Computed values

compound & space group & system & theory & remark & result \\
\hline
individual Sn atom on a free-standing 1H-TaS$_{2}$ membrane with a single-atom Ta vacancy & - & - & r2SCAN+rVV10 on rev-vdW-DF2 geometries & not checked against measurements; a trap on the path costs more to leave; leaving the opening costs more; noisy, as this method makes the sheet falsely magnetic & penetration barrier through the sheet from the landing site 0.42 eV \\
amorphous indium-zinc oxide (1:1 In:Zn) & - & O atom (bonded to 2 In and 2 Zn; 3.89 Å from the defect) at interstitial H (charge +1; as a hydroxyl; nearest metals In at 2.5 Å, In at 2.7 Å, In at 2.7 Å, Zn at 2.8 Å and Zn at 2.9 Å) & r2SCAN & such values missed their lab check; a learned potential made the glass; includes a lasting rearrangement of the glass & ¹⁷O quadrupole coupling C_Q (eQV_zz/h) 0.93 MHz; EFG asymmetry parameter η 0.79 \\
gas-phase reaction BMe2(iPr) → BMe2 + iPr & - & - & a collision-limit estimate on ωB97M-V//PBE0-D3(BJ) & not checked against measurements & log₁₀ of the upper-bound high-pressure-limit rate coefficient in s⁻¹ at 200 °C -24.8; log₁₀ of the upper-bound high-pressure-limit rate coefficient in s⁻¹ at 300 °C -17.0; log₁₀ of the upper-bound high-pressure-limit rate coefficient in s⁻¹ at 400 °C -11.5 \\
bond scission of adsorbed CHCHCCHCH that gives CHCHCCHC* and H* on nickel (111) & - & - & optB88-vdW//rev-vdW-DF2 & not checked against measurements & ΔE of reaction with adsorbates at infinite separation 0.15 eV \\
CH$_{2}$C(N)N(ads) on NiSi(111) with Ni/Si termination & - & - & r2SCAN+rVV10//rev-vdW-DF2 & the same calculation in rev-vdW-DF2 missed its lab check & formation energy E$_{f}$ with respect to gaseous CH$_{4}$, NH$_{3}$ and H$_{2}$ 2.28 eV \\
non-crystalline HfO$_{2}$ with 6.7 F atoms per square nanometre & - & reaction Hf* + F* + SiCl4(g) → HfCl* + SiFCl3(g) at a top Hf atom (originally bonded to 5 F and 1 O), cell area 1.19 nm² & rev-vdW-DF2//r2SCAN+rVV10 & not checked against measurements; one patch of a glass that a learned potential made; the surface is metastable, as it has a lower form & reaction energy ΔE for taking up the ligand -0.23 eV \\
cleavage of the Si–C bond in Si(OH)$_{2}$F-CH$_{2}$SiH$_{3}$ (model cluster for SiC or SiCO) by aqueous HF$_{2}$⁻ & - & microsolvated by 3 extra waters, 1 mol/L etchant, associative route, not the most favorable path found & ωB97M-V/C-PCM//B3LYP-D4 & this method missed its lab check & largest free energy barrier at 25 °C measured from the reactants or any preceding minimum 146.0 kJ mol⁻¹ \\
Cu & Fm-3m & Cl-F pair (Cl on Cu's site and F on Cu's site), 108-site supercell & RPBE on rescaled r2SCAN geometries & the same calculation in r2SCAN missed its lab check on indium's pairs in Cu and Ag; the two sharing one site, which wasn't tried, may be lower & binding energy (most stable structure identified, positive for attraction and negative for repulsion) 0.679 eV \\
Mo(110), with half a layer of O in threefold hollows (2×1) & - & recoil ejection of Mo from the surface, kick along the outward normal to the Mo atom, which has 10 Mo-Mo and 1 Mo-O bonds to the surface and lies 1.20 Å below the highest atom, 1.12 nm² cell at 0 K, one trajectory after a recoil of 9.246 eV & r2SCAN molecular dynamics & - & Mo rise (t = 122.28 fs) 3.50 Å; Mo rise (t = 161.28 fs) 4.04 Å; Mo rise (t = 206.28 fs) 4.53 Å; Mo rise (t = 260.28 fs) 5.02 Å \\
SiMe3(NMe2) adsorbed on a free monolayer of MoS2, with one top S in 16 missing & - & coverage 0.72 per nm², intact & HSE06-D3//r2SCAN+rVV10 & not checked against measurements & E$_{ad}$ (negative values indicate attraction to the surface) -0.83 eV \\
diamond cubic silicon & - & substitutional I atom (I$_{Si}$), 1×10²⁰ cm⁻³ of defects in the +1 charge state, neglecting phonon-carrier scattering & PBEsol (partly with r2SCAN force constants) + T-matrix and Boltzmann transport & the same calculation in r2SCAN missed its lab check on dopants that give free carriers; rough, as its electronic state depends on the k-points & lattice thermal conductivity κ$_{L}$ at 200 K 62.5 W/(m·K); lattice thermal conductivity κ$_{L}$ at 400 K 37.8 W/(m·K); lattice thermal conductivity κ$_{L}$ at 600 K 27.7 W/(m·K) \\
wurtzite AlN with Ca on 18.8% of the cation sites and compensating vacancies on 6.25% of the N sites & - & stress-free, one quasi-random Al39Ca9N45 cell & LDA & not checked against measurements & unit-cell edge length a 3.219 Å; unit-cell parameter c 4.930 Å \\
interstitial O in a non-crystalline In-Ga-Zn mixed oxide (In:Ga:Zn = 2:1:2 by moles of metal) & - & at a site where it rests at charge 0 as a peroxide ion, with O bonded to Zn at 1.99 Å, Zn at 2.05 Å, and O bonded to Ga at 2.10 Å, In at 2.24 Å, Zn at 2.25 Å & HISS & a learned potential made the glass; not checked against measurements, and a related check on crystals missed; a single hole may be bound too weakly; one site in one model & effective electron–electron correlation energy U -1.48 eV \\
Langmuir–Hinshelwood step SiF* + H* → HF* + Si* on Si-terminated tetragonal MoSi$_{2}$(112) & - & - & harmonic transition-state theory on r2SCAN+rVV10//rev-vdW-DF2 & the same calculation in rev-vdW-DF2 missed its lab check on barriers & log10 of the reverse rate constant in s⁻¹ at 300 °C, per site at unit coverages 5.5 \\
gas-phase reaction BCl2(OSiMe3) → BCl2 + OSiMe3 & - & - & a collision-limit estimate on r2SCAN-D4//PBE0-D3(BJ) & not checked against measurements & log₁₀ of the upper-bound high-pressure-limit rate coefficient in s⁻¹ at 200 °C -45.9; log₁₀ of the upper-bound high-pressure-limit rate coefficient in s⁻¹ at 300 °C -34.4; log₁₀ of the upper-bound high-pressure-limit rate coefficient in s⁻¹ at 400 °C -26.3 \\
α-MoO$_{3}$ (010), clean surface & - & ligand transfer O* + Htfac → O-H* + tfac* (tfac = trifluoroacetylacetonate), which hands tfac to a top Mo atom (originally bonded to 6 O), cell area 1.29 nm² & RPBE//r2SCAN+rVV10 & not checked against measurements; the slab may be too thin & binding energy of the reactant on the surface before reaction (negative if bound) 0.22 eV; reaction energy referenced to the separated reactants 1.90 eV \\